According to r2SCAN, CuAsTe in C2/m has a cell volume per atom of 24 A^3/atom.
At the r2SCAN level, scandium tantalum germanide (Sc₂TaGe₂) in P4/mbm shows a N(E_F) of 0.35 per eV per atom.